Computed values

When Ca4TiGe3O12 [R-3] is calculated with r²SCAN, the E_f is -2.68 eV per atom.

We ran r²SCAN on RhPd3Si2 [No. 26] and found that its E_f is -0.73 eV per atom.

When BeSiN2 [P212121] is calculated with HSE06, the E_f is -1.27 eV per atom.

We ran r²SCAN on double perovskite Sr2InTaO6 and found that its E_f is -2.98 eV per atom.

We ran r²SCAN on L1₂-ordered Pt3Ag and found that its E_f is 0.00 eV per atom.

When Ca8PbCu7F32 [No. 65] is calculated with PBEsol, the E_f is -2.76 eV per atom.

When LiIrAl2 [No. 225] is calculated with r²SCAN+rVV10, the E_f is -0.76 eV per atom.

We ran r²SCAN on Mg4B6O13 [No. 217] and found that its E_f is -2.78 eV per atom.